| formula | symmetry | method | L* | CIE a* | b* | chroma C* |
|---|---|---|---|---|---|---|
| IrMn₃Ti₄ | No. 47 | r²SCAN | 77 | 2 | 0.00 | 2 |